When RbCuSiS₃ in C2/c, no. 15 is calculated with r2SCAN+rVV10, the formation energy per atom is -0.92 eV atom⁻¹.

When half-Heusler TiIrSb in F4̄3m, no. 216 is calculated with DFT-r2SCAN, the formation energy per atom is -0.94 eV atom⁻¹.

We ran r2SCANh on Ag15CuP16N32 in I-4 and found that its formation energy per atom is -0.20 eV atom⁻¹.

When YbNiSn in Pnma, no. 62 is calculated with DFT-r2SCAN, the formation energy per atom is -0.59 eV atom⁻¹.